Calculated properties

With PBE, we obtain for vaterite calcium carbonate (Ama2 model) a lowest optical phonon at the zone centre (negative if imaginary) of 93.81 cm⁻¹, a mean electronic relative permittivity of 2.722 and a long-wavelength refractive index (mean over directions) of 1.650. When CaCO3 (calcite) is measured, the refractive index is 1.658 (at 589 nm, one index of a birefringent crystal). When CaCO3 (calcite, R-3c) is measured, the electronic permittivity is 2.683 (in the basal plane, extrapolated from visible refractive index, refractive index dispersion).